Calculated properties

monoclinic HfO2 (P21/c), tellurium substitutional on oxygen (Te_O), charge -1, spin 1/2, on the O site with 3 Hf at a mean 2.08 Å, about C1 symmetry, nucleus: Hf with 7 O at 2.04 to 2.28 Å, 3.03 Å from the atom with the most spin | DFT-HSE06 (remark: hardly checked against measurements for such a metal; the orbital term is left out, and may be large; the isotropic part lacks core polarization) | hafnium-177 hyperfine interaction tensor eigenvalue closest to zero: -9.62 MHz | ¹⁷⁷Hf A-tensor eigenvalue of intermediate magnitude: -24.2 MHz | ¹⁷⁷Hf principal hyperfine coupling constant (largest in magnitude): -30.9 MHz
amorphous SiO2 with a surface OH density of 4.1 nm⁻², band of the antisymmetric deformation of CH3 bonded to O (2 modes per cell) at the reacting site after the step O-H* + SiMe3(OMe) → O-SiMe2(OMe)* + CH4, simulation cell of 1.5 nm² | r2SCAN+rVV10 (remark: such values missed their lab check in r2SCAN+rVV10; one small patch, and a learned potential made the glass; the product may have lower forms) | lowest harmonic normal-mode frequency within the band: 1482 cm^-1 | harmonic frequency ω of the band's highest-frequency mode: 1491 cm^-1